DFT results

At the scalar-relativistic Hartree-Fock level, a two-atom system of uncharged Sc and Pt in free space (lowest electronic state found, relative to the separate atoms) (remark: not checked against measurements) shows an interaction energy (0.3 Å apart) of 9257.7 eV, an interaction energy (0.35 Å apart) of 6208.2 eV, an interaction energy (0.4 Å apart) of 4264.8 eV, an interaction energy (0.45 Å apart) of 3000.9 eV, an interaction energy (0.5 Å apart) of 2168.3 eV and an interaction energy (0.6 Å apart) of 1207.2 eV.
According to rev-vdW-DF2, one Au atom on free-standing monolayer 1H-TaS2 with O in place of one S of the upper face (where it lands from above) has a Bader charge of Au of 0.21 e, a Hirshfeld moment of Au of 0.00 μB, a net spin moment of 0 μB, a shortest Au-S distance of 2.40 Å and a shortest Au-Ta distance of 3.01 Å.